Relaxed structures from a DFT study of interstitial O near the interface of amorphous HfO2 on amorphous InGa3Zn2O8

They can include metastable forms and reference structures, such as a clean host or a free molecule. Learned potentials proposed many of the starting structures, and made any amorphous part.

A periodic cell (Ga60Hf80In20O321Zn40, charge -1, net moment 1 μB), relaxed in HSE06:
521
Lattice="11 11 0 -11 11 0 0 0 25.96" pbc="T T T"
O -4.77 8.457 0.049
O 6.234 8.506 0.005
Ga 0.827 4.897 0.129
Ga 0.894 15.854 0.128
O 0.67 1.383 0.411
O 0.663 12.351 0.41
Ga 1.786 9.443 0.535
Ga -9.235 9.37 0.567
O 4.326 11.052 0.647
O 4.453 6.011 0.697
O -6.765 10.904 0.716
O -6.529 14.434 0.671
O 4.498 16.752 0.735
O -0.722 5.907 0.91
O 0.407 8.211 0.875
O -7.631 8.414 0.933
O 3.411 8.569 0.878
O -0.729 16.835 0.898
O 0.406 19.131 0.871
Zn 4.767 12.937 0.993
In -1.224 2.453 1.114
In -1.21 13.46 1.058
O -3.26 9.974 1.337
O 7.738 10.006 1.268
Zn -6.232 12.661 1.35
O 1.804 5.508 1.631
O 1.803 16.509 1.638
O -3.865 16.72 1.61
O -3.83 5.865 1.708
Zn 7.007 7.872 1.699
Zn -3.568 11.853 1.671
Zn 7.305 11.873 1.693
Zn -3.947 7.977 1.795
In -1.18 9.78 1.842
In 9.761 9.777 1.813
O -9.991 10.364 1.971
O 1.083 10.402 1.984
Zn -5.344 15.431 1.977
Ga 4.502 9.797 2.055
O 6.209 13.659 2.139
Zn 5.666 15.611 2.059
Ga 0.514 6.785 2.24
Ga -6.569 9.7 2.152
Ga -9.639 12.258 2.202
Ga 1.41 12.301 2.162
O 3.16 13.034 2.205
O -4.582 13.422 2.188
Ga 0.466 17.744 2.232
O -2.098 18.73 2.31
O 0.585 3.012 2.422
In 3.468 6.776 2.404
O -2.022 7.767 2.375
O -7.911 12.89 2.438
O 0.611 14.033 2.403
O -2.094 3.761 2.53
Ga -2.112 5.649 2.541
O -1.551 11.85 2.452
O 9.353 11.864 2.477
Ga -2.166 16.601 2.484
In 3.416 17.743 2.464
O -2.016 14.717 2.575
Zn 2.643 3.797 2.675
Zn 2.575 14.838 2.721
O 5.218 8.088 2.838
O -5.814 8.018 2.87
O -5.357 10.961 3.045
O 5.795 11.067 2.966
O 1.739 7.851 3.11
O 1.658 18.793 3.157
O 4.232 4.894 3.336
O 4.184 15.901 3.383
O -0.398 5.801 3.526
O 3.388 10.17 3.491
O -0.469 16.809 3.529
O -7.736 10.014 3.556
Zn 7.535 13.944 3.582
Ga 1.567 9.652 3.726
Zn 4.074 12.023 3.706
Zn -3.371 13.838 3.663
Ga 1.413 20.583 3.756
Ga 0.174 4.08 3.895
Zn -7.07 11.822 3.908
Ga 0.071 15.069 3.858
O -0.749 20.581 3.946
O -0.723 9.619 3.989
O -9.888 11.688 4.146
O 1.184 11.747 4.112
O -2.799 6.032 4.325
O -2.883 17.011 4.256
In -1.985 7.96 4.512
Ga -4.284 10.622 4.458
Ga 6.729 10.624 4.459
In -0.906 11.756 4.503
In 10.047 11.774 4.506
In -2 18.904 4.464
O 1.906 4.277 4.559
O 1.818 15.297 4.575
Ga -5.603 7.847 4.723
Ga 5.419 7.856 4.689
O -3.945 8.855 4.687
O 7.065 8.864 4.705
O 3.479 6.901 4.858
O -2.979 11.912 4.936
O 3.45 17.889 4.906
O -0.757 2.965 5.035
O 8.014 11.912 4.967
O -0.791 13.942 5.035
Ga 3.477 5.054 5.121
O -4.403 14.521 5.104
O 6.628 14.552 5.113
Ga 3.396 16.041 5.169
O 3.683 12.99 5.269
O -7.358 12.859 5.431
Ga -3.822 16.164 5.541
Ga -3.784 5.188 5.572
O 1.607 9.266 5.573
O 1.529 20.242 5.615
O -5.112 6.42 5.733
O 5.878 6.424 5.713
O -5.133 11.199 5.991
O 5.836 11.222 5.961
In 1.913 12.268 6.02
Ga 2.756 7.998 6.122
In -9.176 12.181 6.087
Ga 2.73 19.017 6.145
Zn -5.955 13.883 6.182
Zn 5.065 13.921 6.167
O 4.557 8.671 6.343
O -6.454 8.674 6.354
O -1.325 18.866 6.435
O -1.29 7.898 6.466
O -0.248 0.289 6.585
O -0.206 11.31 6.569
Zn 0.01 9.31 6.673
Zn -0.049 20.28 6.726
Ga -0.584 3.398 6.801
O 4.072 4.529 6.816
Ga -3.569 12.076 6.754
Ga 7.406 12.076 6.76
Ga -0.567 14.384 6.796
O 4.042 15.524 6.84
Ga -6.282 10.362 7.123
Ga 4.72 10.357 7.102
O -0.469 5.141 7.285
O -3.062 5.179 7.293
O 1.04 13.636 7.317
O -0.48 16.123 7.306
O -3.076 16.166 7.259
O 0.987 2.601 7.358
Zn -5.36 7.226 7.424
Zn 5.646 7.225 7.407
O -8.013 10.925 7.409
O 3.012 10.999 7.377
O -1.942 2.326 7.574
Ga -1.884 6.604 7.626
O -4.687 13.295 7.578
O -1.922 13.311 7.572
O 6.296 13.305 7.577
Ga -1.901 17.585 7.614
O 2.043 7.402 7.704
O 2.04 18.402 7.733
O -2.716 10.748 7.797
O 8.268 10.759 7.811
O -3.612 7.634 8.238
O 7.383 7.627 8.244
Ga -1.107 11.633 8.194
Ga 9.868 11.661 8.204
Zn 0.921 5.875 8.273
Zn 0.911 16.879 8.284
O -5.248 10.369 8.626
O 5.752 10.376 8.605
In -3.332 3.593 8.682
O 0.408 9.78 8.66
In -3.321 14.59 8.669
O 0.398 20.765 8.682
Ga 4.208 4.659 8.752
Ga 4.196 15.659 8.773
O -6.463 6.641 8.902
O 4.537 6.644 8.889
Ga -3.564 9.399 8.859
Ga 7.426 9.398 8.86
Ga -8.818 10.293 8.936
Ga 2.19 10.329 8.89
Zn 1.775 2.647 9.031
Zn 1.766 13.648 9.023
O -7.237 13.871 9.149
O -0.806 6.879 9.216
Zn -5.537 12.53 9.189
Zn 5.456 12.52 9.184
O 3.76 13.867 9.16
O -0.821 17.879 9.209
Ga 2.842 7.375 9.442
Ga 2.841 18.364 9.467
O 2.363 5.448 9.596
O -7.559 9.147 9.632
O 3.441 9.165 9.577
O -4.992 15.624 9.552
O 6.002 15.624 9.568
O 2.361 16.444 9.609
Ga -0.276 8.672 10.011
O -9.056 11.758 9.977
O 1.945 11.768 9.962
O -1.104 11.976 10.024
O 9.886 11.985 10.034
Ga -0.295 19.664 10.025
O -2.051 9.301 10.125
O 8.935 9.305 10.131
O -3.83 13.05 10.098
O 7.161 13.047 10.099
In -4.683 6.63 10.196
In 6.316 6.628 10.187
O -2.137 4.146 10.445
O -2.141 15.149 10.438
O -4.571 8.821 10.489
O 6.415 8.823 10.484
O 1.336 7.811 10.603
O 1.317 18.801 10.614
Ga -1.448 5.853 10.682
Ga -6.131 9.879 10.676
Ga 4.85 9.872 10.667
Ga -1.454 16.854 10.68
O 1.129 3.134 10.772
O -6.183 11.701 10.777
O 4.816 11.691 10.775
O 1.118 14.134 10.763
Ga -2.693 11.936 11.014
Ga 8.295 11.935 11.02
Zn -10.534 11.436 11.127
Zn 0.477 11.437 11.124
O -2.859 6.84 11.173
In -7.7 12.987 11.211
In 3.305 12.988 11.203
O -2.864 17.843 11.174
Ga 1.845 4.796 11.405
Ga 1.838 15.789 11.414
Zn -3.757 14.475 11.562
Zn 7.243 14.476 11.565
O 3.534 4.006 11.704
O -0.026 5.311 11.693
Ga -3.042 8.799 11.678
Ga 7.943 8.799 11.68
O 3.531 15.006 11.706
O -0.032 16.313 11.694
O -5.914 6.664 11.876
O 5.09 6.656 11.87
O 0.097 9.591 11.851
O 0.085 20.592 11.857
In -0.718 3.144 12.044
In -0.719 14.145 12.043
O -3.297 10.681 12.205
O 7.687 10.682 12.21
O -6.451 9.381 12.397
O 4.514 9.354 12.38
Ga 4.726 5.045 12.539
Ga 1.14 8.024 12.492
O -2.633 13.101 12.499
O 8.362 13.1 12.503
Ga 4.721 16.05 12.537
Ga 1.132 19.026 12.498
O -0.016 1.286 12.811
O 2.114 6.308 12.822
O -0.013 12.286 12.806
O 2.11 17.311 12.826
O -8.187 11.941 12.93
O 2.809 11.937 12.916
O -4.764 15.118 12.982
O 6.228 15.118 12.978
Zn 5.694 8.047 13.185
Zn -5.294 8.051 13.19
O 1.274 3.707 13.344
O 1.277 14.71 13.334
O -0.4 7.395 13.404
O -3.388 8.235 13.365
O 7.6 8.236 13.367
O -0.406 18.396 13.411
Zn -0.603 10.414 13.463
Zn 10.398 10.414 13.472
Zn -7.544 10.214 13.624
Zn 3.455 10.216 13.618
O -1.291 4.2 13.818
O -1.286 15.198 13.821
Hf 0.263 5.512 13.874
Hf 0.262 16.514 13.877
Hf 1.553 1.921 14.109
O 2.112 8.607 14.053
Hf -3.578 11.798 14.089
Hf 7.421 11.796 14.091
Hf 1.56 12.923 14.101
O 2.109 19.614 14.051
O 4.316 5.238 14.386
O 4.313 16.242 14.385
Zn -2.072 7.443 14.529
Zn -2.076 18.449 14.53
Hf 3.19 6.923 14.712
O -2.058 10.684 14.721
O 8.942 10.685 14.726
O -5.265 13.033 14.72
O 5.737 13.025 14.715
Hf 3.187 17.927 14.711
O -6.07 7.934 14.967
O 4.935 7.929 14.97
O 0.565 10.822 15.047
Hf 5.762 15.019 15.047
O -10.438 10.828 15.058
Hf -5.23 15.023 15.056
O -4.868 10.615 15.255
O 6.139 10.61 15.264
O -2.528 13.129 15.335
O 8.468 13.131 15.338
O 1.673 5.68 15.369
O 1.676 16.677 15.369
O -7.69 10.564 15.524
O 3.317 10.567 15.517
O -7.986 13.419 15.501
O 3.027 13.421 15.486
O -3.645 5.048 15.597
O -0.907 5.939 15.618
O -3.635 16.045 15.609
O -0.902 16.939 15.621
O 0.373 2.234 15.748
O 0.384 13.232 15.74
Hf -1.839 4.072 15.824
Hf -1.828 15.068 15.826
Hf -1.044 11.855 16.097
Hf 9.948 11.859 16.104
Hf -6.398 11.981 16.105
Hf 4.613 11.977 16.108
O -3.033 7.884 16.154
Hf -9.418 9.469 16.165
Hf 1.585 9.463 16.152
O -3.022 18.896 16.156
Hf -4.824 8.858 16.423
Hf 6.179 8.851 16.427
O 2.727 7.684 16.6
O 2.714 18.688 16.598
O 0.01 8.11 16.702
O 0.008 19.115 16.706
O -5.574 14.979 17.047
O 5.426 14.968 17.034
O -0.03 4.13 17.079
Hf 0.69 6.205 17.083
Hf 1.845 14.005 17.136
O -0.014 15.129 17.072
Hf 0.697 17.21 17.083
Hf 1.829 2.996 17.15
O -0.876 10.384 17.477
O 10.13 10.392 17.489
O -5.499 7.189 17.551
O 5.513 7.172 17.564
O -5.054 12.21 17.584
O 5.963 12.21 17.597
O -2.538 4.289 17.731
Hf -1.857 8.501 17.734
O -2.519 15.278 17.734
Hf -1.852 19.501 17.745
Hf -4.134 5.623 17.809
Hf -4.118 16.599 17.829
O -1.462 1.851 17.873
O -6.05 9.711 17.902
O -3.502 9.7 17.881
O 4.95 9.697 17.902
O 7.5 9.697 17.892
O -8.835 10.102 17.899
O 2.146 10.118 17.879
O -1.447 12.84 17.865
O -7.497 12.895 17.883
O 3.521 12.889 17.866
O 2.187 4.837 18.006
O 2.2 15.842 18.003
Hf -7.301 8.089 18.438
Hf 3.716 8.053 18.438
O 1.061 1.77 18.542
O 1.084 12.788 18.531
O -2.75 6.86 18.689
O -2.734 17.851 18.687
Hf -5.716 13.833 18.796
Hf 5.29 13.841 18.794
Hf -0.928 3.666 18.923
O -0.235 5.783 18.921
Hf -0.902 14.653 18.917
O -0.216 16.778 18.919
O 1.683 7.52 18.98
O 1.681 18.53 18.992
Hf -4.587 10.954 19.195
Hf 6.429 10.95 19.204
Hf -0.92 11.413 19.237
Hf 10.101 11.437 19.238
Hf -8.299 11.514 19.323
Hf 2.694 11.511 19.293
O 6.131 15.747 19.436
O -0.854 8.462 19.536
O -4.803 15.695 19.465
O -0.842 19.453 19.541
O 3.85 6.413 19.669
O -4.06 13.088 19.737
O 3.855 17.45 19.652
O 6.929 13.104 19.786
Hf 1.781 5.631 19.92
Hf 1.8 16.636 19.916
O -6.352 11.939 19.953
O 4.647 11.95 19.953
O -7.722 9.434 20.092
O 3.28 9.424 20.062
O -2.637 10.815 20.09
O 8.387 10.82 20.093
O -10.201 10.814 20.188
O 0.788 10.797 20.169
O 0.759 3.896 20.307
O -2.106 4.55 20.303
O 0.771 14.902 20.316
O -2.076 15.543 20.301
O -1.093 2.086 20.437
O -1.065 13.071 20.406
O 4.206 14.469 20.421
Hf -1.542 6.545 20.459
Hf 0.987 8.783 20.487
O -6.746 14.458 20.458
Hf -1.519 17.533 20.459
Hf 0.982 19.794 20.512
O -4.87 9.784 20.914
O 6.159 9.78 20.909
O -8.588 12.627 21.126
O 2.396 12.597 21.103
Hf -3.482 14.355 21.194
Hf 4.742 16.357 21.186
Hf 4.697 5.344 21.266
O 0.406 6.827 21.26
O -2.951 7.735 21.326
Hf 7.563 14.32 21.26
O 0.431 17.814 21.269
O -2.93 18.723 21.316
Hf 0.592 2.272 21.517
Hf 0.6 13.27 21.504
O 2.634 5.623 21.749
O 2.675 16.635 21.74
Hf -2.933 9.684 21.8
Hf 8.119 9.664 21.794
Hf -6.625 9.098 21.887
Hf 4.38 9.099 21.851
O -0.778 9.508 21.939
O -0.708 20.484 21.926
O -4.368 4.969 21.986
O -5.724 7.226 22.009
O 5.273 7.232 22.005
Hf 4.223 13.046 21.99
O -4.386 15.968 22.017
O 2.279 8.476 22.113
Hf -6.766 13.065 22.055
O 2.289 19.483 22.148
O -4.734 13.142 22.424
O -1.886 5.792 22.513
O 4.273 11.018 22.5
O 6.223 13.199 22.492
O -1.853 16.796 22.516
O -6.754 11.004 22.564
O -2.267 13.865 22.774
O -2.318 2.833 22.879
O -6.809 14.986 22.917
O 4.251 15.015 22.886
Hf -3.782 6.742 22.961
Hf -3.767 17.739 22.965
O 0.455 3.467 23.092
Hf 1.632 6.819 23.079
O 0.573 14.463 23.093
Hf 1.648 17.807 23.072
O 0.462 0.947 23.228
O 0.412 11.961 23.224
O 7.151 8.779 23.448
O -3.871 8.791 23.465
O 8.697 10.781 23.471
O -2.394 10.856 23.466
Hf -0.382 10.197 23.724
Hf -1.223 15.344 23.75
Hf -0.313 21.164 23.735
Hf -1.32 4.363 23.797
O 0.376 8.287 23.997
O -6.745 8.954 24.039
O 4.227 9.006 23.968
O 3.209 12.754 23.978
O 0.35 19.219 23.978
O -7.809 12.743 24.084
Hf -3.703 13.166 24.279
O 3.099 6.42 24.364
Hf 7.112 13.265 24.393
O 3.093 17.381 24.417
O 0.253 5.844 24.453
O -5.222 6.025 24.476
O 5.792 6.045 24.458
Hf 3.971 10.916 24.547
O 0.316 16.805 24.475
Hf -7.06 10.899 24.604
Hf 1.278 2.213 24.678
O 6.111 11.368 24.672
Hf 1.318 13.143 24.677
O -2.602 6.799 24.77
O -4.919 11.377 24.752
Hf 4.155 15.515 24.772
O -2.61 17.744 24.777
O -2.992 4.044 24.941
Hf 4.156 4.519 24.871
O -9.084 10.311 24.979
O 1.939 10.43 24.967
O -5.211 14.279 24.998
O -2.729 14.906 24.998
Hf 7.512 9.98 25.124
Hf -3.522 9.974 25.155
O 2.219 3.929 25.308
Hf 4.618 7.527 25.312
Hf -0.824 7.409 25.367
Hf -6.397 7.489 25.381
O -1.435 9.461 25.443
O 5.435 14.049 25.398
Hf -0.834 18.358 25.37
O -0.37 3.525 25.512
O -0.239 14.478 25.475
O 2.367 14.819 25.456
O -1.394 20.437 25.463
Zn -3.768 16.359 25.688
Zn -3.767 5.559 25.797
O -2.669 12.287 25.839
O 8.224 12.407 25.892
